At the vdW-DF-cx level, ordered Sr0.25Ca1.75Ni (P1, no. 1) (remark: doubtful: it includes the strain energy of another functional's geometry) shows an E_form of -0.1 eV per atom.